DFT results

15R-ZnS (R3m), (11-20) surface, 3.8 Å film by GGA-PBE → electron affinity 3.22 eV; vs experimental value: ZnS (phase not stated): electron affinity = 3.9 eV (300 K)
ordered Cd0.5Zn0.5Te (P3m1), (11-20) surface, d_slab = 13.3 Å by GGA-PBEsol → surface energy 0.23 J/m2
InGaSe2 (Cm), sheet, 1 layer by PBE+D3(BJ) → mean distance to the nearest neighbour 2.573 Å, height between the outermost atoms 5.133 Å, lattice constant a 3.894 Å, lattice constant b 6.737 Å
ordered Mo0.5W0.5Si2 (Cmmm) by GGA-PBE → density of states within about 0.4 eV of the Fermi level 0.131 states/eV per atom, shear modulus (Hill average) 185.0 GPa, Young's modulus (Hill average) 429.9 GPa, highest zone-centre vibration of the computed cell 428.9 cm⁻¹, Drude plasma energy (mean over directions) 2.527 eV, resistivity times mean free path, ρλ (mean over directions) 50.96 10⁻¹⁶ Ω m²